We ran rev-vdW-DF2 on an N-atom adlayer on TiSi(210) (Si/Ti-terminated) (axes b < c < a, 5.1 N atoms/nm²) (remark: this method missed its lab check on pure metals) and found that its mean adsorption energy per N atom (N taken from gaseous NH3 minus 3/2 H2, negative if exothermic) is -0.33 eV.